DFT results

formula, system, functional, remark, result
bare Ru(0001), "C atom (in C6H14N; bonded to 3 H and C; one of 4 alike) of the adsorbed product of the step SiH3(NiPr2) → SiH3* + NiPr2*, coverage 0.99 per nm²", PBEsol ΔSCF on r2SCAN+rVV10 geometries, "not checked against measurements; the product may have lower forms; a charge-transfer final state, so the main line may lie higher", "C 1s core-electron binding energy shift (ΔCEBE) from C attached to 3 H and another C in an isolated SiH₃(NiPr₂) molecule, with the adsorbate-free slab's work function added -0.45 eV"
interstitial hydrogen near the interface between amorphous Al₂O₃ and the underlying amorphous In₃GaZn₂O₈, "3.2 Å deep in the amorphous Al₂O₃ measured from interface #1, number of bonds: 1 to O for charge +1 e, 2 to Al and 1 to Zn for charge -1 e", TASK, one site in one model; shallow levels aren't counted, only stable charge state within the gap of amorphous In₃GaZn₂O₈ 1 e
OH-terminated α-cristobalite SiO₂(101) bearing 4.9 single Si–OH groups per square nanometer, "C atom (in C12H34N4Zr; bonded to 3 H and C; C-C 1.53 Å; one of 3 alike) of reacted Zr(NEtMe)4 (turned into C12H34N4Zr (with H2 from the slab, on O)), 0.61 nm⁻² coverage", HSE06 ΔSCF on r2SCAN+rVV10 geometries, "its lab check passed, but had no case like this; other products may be lower", carbon 1s ionisation energy referred to the adsorbate-free surface's vacuum level after calibration against a single measured line 291.10 eV
Si₂H₆* + Br* → SiH₃SiH₂* + HBr* over Mo(110) at an Br precoverage of 5.3 per nm², 1.12 nm² surface supercell, rev-vdW-DF2, "not checked against measurements; an adsorbed state may be short-lived; only a state on top of the layer, and a chemisorbed one may have been missed; it may split as it lands; the layer rearranges into a higher form than its reference, and a lower one may exist", "surface reaction energy ΔE, each adsorbate in its own cell -0.03 eV"